1. Ba3 Cs1 Si4 (space group P21/m, No. 11): DFT (PBE) average volume per atom 33.5 A^3/atom